First-principles data

SiO2: α-quartz with 2 B and 3 O added, in charge state −2, structure 564f77; r2SCAN; energy from the start: -1.49 eV
ThRuSn in Pnma; r2SCAN; volume: 22.8 Å³/atom
LiSi2As3 in Cc, #9; HSE06; calculated band gap: 1.23 eV
Ba5Si3(001) slab in I4/mcm, #140; r²SCAN+rVV10; surface energy: 0.63 J/m2